Simulation summary

## PbAu8In7Se16 (P-4)
HSEsol results
density: 7.06 g/cm³
energy above competing phases: 29 meV/atom

## Li2NiZnSb2 (Pna21)
r2SCAN meta-GGA results
volume: 18.3 Å³/atom

## nevskite (BiSe)
r2SCAN+D4 results
bulk modulus: 33 GPa

## (001)-oriented RbLiO surface (I41/acd)
HSE06, as a correction to r2SCAN results
electron affinity by HSE06: -1.55 eV
ionisation energy by HSE06 at the most stable face: 2.18 eV

## Fe5AlSi4 (P4/mmm)
r2SCAN meta-GGA results
bulk modulus: 258 GPa

## (001)-oriented BiW2O7 surface (I4/mmm)
r2SCAN+rVV10 results
surface energy: 0.30 J/m2

## (101)-oriented Sc2BO surface (Cmcm)
r2SCAN meta-GGA results
work function: 2.81 eV

## BiMnSbSeS3 (Cmc21)
r2SCAN+rVV10 results
calculated band gap: 1.19 eV

## NiIrP6 (C2/m)
r2SCAN meta-GGA results
bulk modulus: 147 GPa

## RhAs (Pnma)
HSE06 hybrid DFT results
magnetic moment: 0.00 μB/atom

## (101)-oriented Li2BeSiSe4 surface (I-4)
r2SCAN meta-GGA results
surface energy: 0.46 J/m2

## HgBeTe2 (P42/m), hydrogen interstitial defect
the study of a defect (r2SCAN+rVV10, against HSE06's band edges) results
formation energy of interstitial H⁺ at the valence-band top: 1.03 eV
defect's formation energy in mid-gap, under the growth that favours it: 1.44 eV

## (10-14)-oriented TiAl3 surface (R-3m)
r2SCAN meta-GGA results
surface energy: 1.10 J/m2

## AgCuMgSiTe4 (I-4), hydrogen interstitial defect
the study of a defect (r2SCAN, against HSE06's band edges) results
defect's formation energy in mid-gap, under the growth that favours it: 1.64 eV

## Ag2In2GeSe6 (Cc)
the study of doping limits (r2SCAN+rVV10, against HSE06's band edges) results
n-type doping limit below the conduction-band bottom: -0.01 eV
p-type doping limit above the valence-band top: 0.34 eV
higher doping limit: 0.34 eV

## PbCd9Be10Te20 (I-4)
r2SCAN+rVV10 results
calculated band gap: 1.71 eV

## MgIn4Te4 (R-3m)
DFT (PBEsol) results
magnetic moment: 0.00 μB/atom

## Ta2WB2 (Pmmn)
RPBE results
remark: −1.70 eV and −1.72 eV on other faces
adsorption energy of N by RPBE: -2.53 eV

## (010)-oriented La3Ta3N8 surface (Pc)
r2SCAN meta-GGA results
remark: may be polar
surface energy: 2.25 J/m2

## BaSrCuH5 (Ama2)
the study of doping limits (r2SCAN+rVV10, against HSE06's band edges) results
n-type doping limit below the conduction-band bottom: 0.49 eV

## Sc7Hf12TiMo4N24 (P1)
r2SCAN meta-GGA results
bulk modulus: 264 GPa

## AgAuIn2Te4 (I-42m)
r2SCAN+rVV10 results
magnetic moment: 0.00 μB/atom

## (105)-oriented MnCo2 surface (I4/mmm)
r2SCAN meta-GGA results
surface energy: 2.52 J/m2

## Sr2La2O5 (R-3m)
r2SCAN meta-GGA results
magnetic moment: 0.00 μB/atom